Calculated properties

Q: What does r2SCAN give for intermetallic Fe$_4$Co in #12?
A: The Co magnetic moment is 1.99 μ_B.